Formula, Space group, System, Functional, Remark, Result
tetragonal CCrMnTi(111) slab, "P4/nmm, tetragonal", -, PBEsol, -, surface energy 2.66 J/m2
orthorhombic As2SeY2Zn, "Pnma, orthorhombic", -, r2SCAN+rVV10, -, formation energy -1.42 eV/atom
tetragonal Fe4MnN5, "I-4, tetragonal", -, PBEsol, -, net magnetic moment 0.00 μB/atom
trigonal Cd4Hg3I2Te6(11-21) slab, "P3m1, trigonal", -, r2SCAN, perhaps lowered by a distortion, surface energy 0.20 J/m2
hexagonal AuPSr, "P6_3/mmc, hexagonal", -, r2SCAN, -, formation energy -1.05 eV/atom
InSi2Sb, P41212, -, r2SCAN+rVV10, -, formation energy 0.11 eV/atom
orthorhombic O3RhTl, "Cmcm, orthorhombic", -, r2SCAN, -, net magnetic moment 0.00 μB/atom
ZrV3O9, Cc, -, r2SCAN+U, the magnetic order is undecided, net magnetic moment 0.08 μB/atom
BaSrCu2S3, Pmmm, -, r2SCAN, -, density 4.90 g/cm³; energy above competing phases 56 meV/atom; cohesive energy 4.38 eV/atom
monoclinic Gd2Ni2O5, "P2_1/m, monoclinic", -, r2SCAN, -, volume 11.9 Å³/atom
trigonal BiCdGaSe, "P3m1, trigonal", -, r2SCAN+D4, -, shear modulus 20 GPa; Young's modulus 52 GPa
monoclinic Ag2O5Zn2, "C2, monoclinic", -, r2SCAN+rVV10, -, formation energy -0.74 eV/atom
orthorhombic LaSe5SnY, "Pmc2_1, orthorhombic", spin-paired calculation, r2SCAN+rVV10, -, formation energy -1.59 eV/atom
Si3PS, C2/m, -, r2SCAN+rVV10, -, density 2.33 g/cm³; cohesive energy 4.45 eV/atom
monoclinic Cu2O4Ti, "P2/m, monoclinic", -, r2SCAN, -, largest atomic moment 0.60 μB; magnetisation 0.00 T; lead of parallel spins over the best other order -55 meV per magnetic atom
monoclinic Cu2O6RuZr, "P2_1, monoclinic", -, r2SCAN, -, largest atomic moment 1.05 μB; magnetisation 0.00 T
monoclinic CuMoN4Zr2, "P2_1/m, monoclinic", -, r2SCAN, -, density 6.76 g/cm³; energy above competing phases 132 meV/atom; cohesive energy 6.09 eV/atom; states at Fermi level 0.16 per eV per atom
tetragonal Cr2GaGe, "P-4m2, tetragonal", -, r2SCAN, -, largest atomic moment 2.68 μB; magnetisation 0.46 T; size of the spin polarisation at Fermi level 17 %
tetragonal FeGaIr2, "P4_2/mmc, tetragonal", -, r2SCAN, -, largest atomic moment 3.41 μB; magnetisation 0.48 T; size of the spin polarisation at Fermi level 6 %; lead of parallel spins over the best other order -40 meV per magnetic atom
Ba2AsI, R-3m, -, HSE06, -, calculated least direct gap 1.91 eV; density 4.68 g/cm³; energy above competing phases -70 meV/atom
rhombohedral C3Mn2V2, "R-3m, rhombohedral", -, PBEsol, -, net magnetic moment 0.00 μB/atom
trigonal IrSbZn2, "P-3m1, trigonal", -, r2SCAN+rVV10, -, volume 17.6 Å³/atom
trigonal BiCo2Hf, "P3, trigonal", -, r2SCAN+rVV10, -, formation energy -0.22 eV/atom
TcRu3, Pmma, -, r2SCAN, -, shear modulus 202 GPa; Young's modulus 506 GPa
monoclinic Ir2O6W(11-1) slab, "P2/c, monoclinic", -, r2SCAN, -, surface energy 1.70 J/m2
rhombohedral AgF13Hg3OSi2, "R3m, rhombohedral", -, HSE06, -, calculated band gap 1.87 eV
monoclinic Ba3Fe2O8(001) slab, "C2/m, monoclinic", -, r2SCAN, -, ionization energy 3.03 eV
Li2C2O4·10H2O, P-1, -, r2SCAN+rVV10, -, bulk modulus 23 GPa
TiSO4, Fmm2, -, r2SCAN+U+rVV10, -, density 2.49 g/cm³; energy above competing phases 94 meV/atom
rhombohedral CrF6Na, "R-3, rhombohedral", -, r2SCAN+U, the magnetic order is undecided, net magnetic moment 0.12 μB/atom
YAu2InSe5, P-1, -, r2SCAN+rVV10, -, energy above competing phases 35 meV/atom
monoclinic FeO5ScZn2, "Pc, monoclinic", -, r2SCAN+U, -, volume 11.6 Å³/atom